First-principles data

optB88-vdW//rev-vdW-DF2 predicts that the reaction MoI2* → MoI* + I* on Mo(321) (remark: this method puts whole depositions too far uphill) has a ΔEr (each adsorbed species calculated separately) of 0.04 eV.
rev-vdW-DF2 gives the reaction Ru(dmpd)* + O* → Ru* + CH3C(CH2)CHC(CH2)(CH3)O* on Ru(10-15) (dmpd: 2,4-dimethylpentadienyl) (remark: this method puts whole depositions too far uphill) a ΔEr (each adsorbed species calculated separately) of 1.58 eV.
rev-vdW-DF2//r2SCAN+rVV10 gives the reaction O-H* + Hf(NMe2)4 → O-Hf(NMe2)3* + HNMe2 (Hf(NMe2)4 = tetrakis(dimethylamido)hafnium) at a full inhibitor layer of butyltrihydroxysilane (bound by Si(nBu)(OH)3 + H* → SiC4H11O2* + H2O; 2.8 per nm²), less one molecule per cell, on amorphous SiO₂ with 4.1 OH per 100 Å² of surface (1.45 nm² cell) (remark: not checked against measurements; one patch of a glass that a learned potential made; the slab has a lower form) an energy change of reaction from isolated reactants to adsorbed products of -2.31 eV and an E(separated products) − E(separated reactants) of -1.66 eV.